Computed values

We ran PET-OMAD-S (machine-learned potential) on Sc4RhAg3 in P4/mmm and found that its incompressibility is 96 GPa. When WRu4 in I4/m is calculated with HSE12s, the incompressibility is 358 GPa. We ran r2SCAN on Sc3HfAg4 in P4/mmm and found that its incompressibility is 95 GPa. We ran r2SCAN on Ta8Re in I4/mmm and found that its incompressibility is 219 GPa.